Computed values

Calculations on the etch step (*O)2(*S)SiF + HF(g) + NH3(g) → (*O)2SiF2 + *SH + NH3(g) (HF breaking the Si-S back bond, with NH3 as the proton's relay; S in place of one of the site's O neighbours) on SiO₂(101) surface in the α-cristobalite phase with a silanol number of 4.9 OH/nm² (single silanols) (simulation cell of 1.63 nm²) with HSE06-D3(BJ)//r²SCAN+rVV10 yield a theoretical E_g of the thin slab before reaction, surface states included of 6.44 eV, an E_HOMO (slab, before reaction, vs. vacuum) of -7.88 eV, a position of the slab's lowest empty level prior to reaction, with the vacuum level set to zero of -1.44 eV, a theoretical HOMO–LUMO gap of the thin slab after the step (including surface states, any gaseous product removed) of 6.46 eV, a position of the slab's highest occupied electronic level after the step and loss of any gaseous product (vacuum level set to zero) of -7.91 eV and a bottom of the slab's unoccupied states relative to vacuum at the end of the step, with any evolved gas removed of -1.45 eV.